{"compound": "trigonal AlAsO4", "space_group": "P3121, trigonal", "expt.": "refractive index = 1.596 (trigonal, at 589.6 nm)", "method": "r²SCAN", "lowest optical phonon at the zone centre (negative if imaginary) [cm⁻¹]": 48.99, "mean electronic relative permittivity": 2.565, "long-wavelength refractive index (mean over directions)": 1.602, "birefringence (extraordinary less ordinary index)": 0.014}
{"compound": "hexagonal MoPtS2Se2", "space_group": "P-6m2, hexagonal", "method": "r²SCAN+D3(BJ)", "lowest optical phonon at the zone centre (negative if imaginary) [cm⁻¹]": -54.97}